Calculations on PdP2 in C2/c with DFT-PBE yield a volume per atom of 17.2 Å3/atom.
Calculations on Pb2SSe in R-3m (-1.5% biaxial strain in the (0001) plane) with PET-MAD-S 1.6 (machine-learned potential) (remark: without LO-TO splitting) yield a highest-frequency Γ mode without LO–TO splitting of 191 cm-1.